{"formula": "wurtzite AlN with Mg on 16.7% of the cation sites and Si on 16.7% of the cation sites", "case": "(0001) film at -3% biaxial strain, one quasi-random Al32Mg8Si8N48 cell, single domain", "xc": "DFT (LDA)", "remark": "the same calculation in r2SCAN+rVV10 missed its lab check", "clamped-film piezoelectric coefficient d33,f along the film normal [pm/V]": 2.50}
{"formula": "Sc-substituted polar orthorhombic ZrO₂ with Sc on 6.25% of cation sites and 1.56% of the O sites vacant to compensate it", "case": "ε_biax = +3%, (111) film, one Zr₃₀Sc₂O₆₃ SQS, monodomain, axes: 1 long, 3 along P (P = 0 in fluorite)", "xc": "r2SCAN+rVV10", "remark": "not checked against measurements; the polar phase is strongly distorted", "clamped-film piezoelectric coefficient d33,f along the film normal [pm/V]": 7.48}
{"formula": "wurtzite ZnO with Be on 25% of the cation sites", "case": "(0001) film at +1% biaxial strain, one quasi-random Zn36Be12O48 cell, single domain", "xc": "r2SCAN+rVV10", "remark": "this method missed its lab check", "clamped-film piezoelectric coefficient d33,f along the film normal [pm/V]": 5.65}
{"formula": "wurtzite-structure ZnO", "case": "single-domain (0001) epitaxial film, -1% in-plane biaxial strain", "xc": "DFT-PBEsol", "remark": "not checked against measurements; may be wrong, to judge by measurements", "clamped-film piezoelectric coefficient d33,f along the film normal [pm/V]": 4.79}
{"formula": "HfO₂ in space group Pca2₁ (No. 29)", "case": "(001) film with ε_xx = ε_yy = -3% in the film plane, monodomain, index 1 for the long axis, index 3 for the polarization direction relative to fluorite", "xc": "DFT-PBEsol", "remark": "not checked against measurements", "clamped-film piezoelectric coefficient d33,f along the film normal [pm/V]": -0.98}
{"formula": "wurtzite-structure Al₀.₆₇Sc₀.₃₃N containing 8.33 at.% magnesium and 8.33 at.% titanium relative to total cations", "case": "0 GPa, Al₂₄Sc₁₆Ti₄Mg₄N₄₈ quasirandom supercell, single configuration, one polar domain", "xc": "DFT-HSE06", "remark": "the same calculation in r2SCAN+rVV10 missed its lab check; functionals disagree widely", "d33,f with in-plane substrate clamping, along c [pm/V]": 21.79}
{"formula": "wurtzite-structure AlN containing 8.33 at.% zinc and 8.33 at.% zirconium relative to total cations", "case": "film orientation (0001), +1% biaxial strain, single quasi-random Al₄₀Zn₄Zr₄N₄₈ supercell, mono-domain", "xc": "DFT-r2SCAN", "remark": "the same calculation in r2SCAN+rVV10 missed its lab check", "clamped-film piezoelectric coefficient d33,f along the film normal [pm/V]": 6.45}
{"formula": "wurtzite AlN with Hf on 6.25% of the cation sites and compensating vacancies on 2.08% of the cation sites", "case": "(0001) film at +1% biaxial strain, one quasi-random Al44Hf3N48 cell, single domain", "xc": "DFT (LDA)", "remark": "the same calculation in r2SCAN+rVV10 missed its lab check", "clamped-film piezoelectric coefficient d33,f along the film normal [pm/V]": 7.70}